Simulation summary

- amorphous InGaZnO4 (a-InGaZnO4), O atom (bonded to 1 In, 1 Ga and 1 Zn; to 1 In, 1 Ga and 2 Zn without the defect; 3.54 Å from the defect) at interstitial H (charge -1; as a hydroxyl; nearest metals Ga at 2.3 Å, Ga at 2.4 Å, Ga at 2.7 Å, Zn at 2.7 Å and Zn at 2.7 Å): HSE06 on r²SCAN geometries (remark: such values missed their lab check; a learned potential made the glass; the structure isn't a minimum in HSE06; it may ionize in a larger cell; metals trap two of the electrons, and in HSE06 such forms are almost never as stable as charge +1; includes a lasting rearrangement of the glass; the sign means little, as η is near 1) ¹⁷O quadrupole coupling constant (C_Q) 4.74 MHz